Computed values

| Crystal | Space group | System | Functional | γ_surf [J m⁻²] |
|---|---|---|---|---|
| monoclinic In₇AlS₈ | Pm | (110) face | r²SCAN+rVV10 | 0.60 |
| monoclinic Zr₂₄RuW₇N₄₈ | Cm | (021) face | r2SCAN | 0.96 |
| forsterite (Mg₂SiO₄) | Pnma | (121) face | r2SCAN | 1.53 |
| trigonal LuF₃ | P3̄c1 | (0001) face | r2SCAN | 0.61 |